Computed values

We ran r²SCAN+rVV10 shifted to the HSE06 gap on C10H14N2O4 (P-1) and found that its refractive index for 589 nm light polarised at an angle of 40° to the a-axis is 1.64, its n (λ = 589 nm, E nearly ⊥ ab) is 1.78 and its RI at 589 nm (vibration direction 33° from b) is 2.77.
We ran r²SCAN+rVV10 shifted to the HSE06 gap on C24H22FeN4O2 (P-1) and found that its refractive index at 589 nm at 38° to the c axis is 1.69, its refractive index for 589 nm light polarised at an angle of 14° to the a-axis is 1.83 and its RI at 589 nm (vibration direction 30° from b) is 1.88.
When SmPN3 (C2/c) is calculated with r²SCAN shifted to the HSE06 gap, the n (E ∥ b, λ = 589 nm) is 2.38, the refractive index for 589 nm light polarised at an angle of 26° to the a-axis is 2.43 and the refractive index at 589 nm at 29° to the c axis is 2.49.
We ran r²SCAN shifted to the HSE06 gap on MgVAsO6 (P-31c) and found that its ordinary index n_o at 589 nm (E ⊥ c) is 2.54 and its refractive index at 589 nm for light polarized along c is 2.28.
We ran r²SCAN shifted to the HSE06 gap on Rb2ZrH6 (Ama2) and found that its index of refraction along a at a wavelength of 589 nm is 2.02, its n (E ∥ b, λ = 589 nm) is 1.91 and its refractive index at 589 nm for light polarized along c is 1.92.
We ran r²SCAN shifted to the HSE06 gap on AgHg2AlS4 (I-42m) and found that its ordinary index n_o at 589 nm (E ⊥ c) is 2.78 and its refractive index at 589 nm for light polarized along c is 2.73.
When Na3In3OsO8 (R-3m) is calculated with r²SCAN shifted to the HSE06 gap, the ordinary index n_o at 589 nm (E ⊥ c) is 1.88 and the refractive index at 589 nm for light polarized along c is 1.87.
When Cs3ScBi2 (Ibam) is calculated with r²SCAN+rVV10 shifted to the HSE06 gap, the index of refraction along a at a wavelength of 589 nm is 3.84, the n (E ∥ b, λ = 589 nm) is 3.30 and the refractive index at 589 nm for light polarized along c is 3.42.
We ran r²SCAN shifted to the HSE06 gap on NaY2SbO6 (R3) and found that its ordinary index n_o at 589 nm (E ⊥ c) is 1.87 and its refractive index at 589 nm for light polarized along c is 1.84.
We ran r²SCAN shifted to the HSE06 gap on Ba4Cr2TaS9 (P321) and found that its ordinary index n_o at 589 nm (E ⊥ c) is 2.61 and its refractive index at 589 nm for light polarized along c is 2.68.
We ran r²SCAN+U shifted to the HSE06 gap on Zn3Fe4Mo6O24 (P-1) and found that its refractive index at 589 nm at 40° to the c axis is 2.30, its refractive index for 589 nm light polarised at an angle of 37° to the a-axis is 2.50 and its RI at 589 nm (vibration direction 37° from b) is 2.52.
We ran r²SCAN+rVV10 shifted to the HSE06 gap on LiAlP2S6 (C2/c) and found that its refractive index at 589 nm at 39° to the c axis is 2.30, its refractive index for 589 nm light polarised at an angle of 43° to the a-axis is 2.39 and its n (E ∥ b, λ = 589 nm) is 2.52.
When Rb2ReBr5Cl (I4mm) is calculated with r²SCAN+rVV10 shifted to the HSE06 gap, the ordinary index n_o at 589 nm (E ⊥ c) is 2.06 and the refractive index at 589 nm for light polarized along c is 2.01.
When Fr3Ce(PO4)2 (P-3m1) is calculated with r²SCAN+U shifted to the HSE06 gap, the ordinary index n_o at 589 nm (E ⊥ c) is 1.70 and the refractive index at 589 nm for light polarized along c is 1.68.
We ran r²SCAN shifted to the HSE06 gap on Na4YSc3Se8 (R-3m) and found that its ordinary index n_o at 589 nm (E ⊥ c) is 2.75 and its refractive index at 589 nm for light polarized along c is 2.48.
When C15H11ClO2 (P21) is calculated with r²SCAN+rVV10 shifted to the HSE06 gap, the n (E ∥ b, λ = 589 nm) is 1.80, the refractive index for 589 nm light polarised at an angle of 15° to the a-axis is 1.81 and the refractive index at 589 nm at 16° to the c axis is 1.87.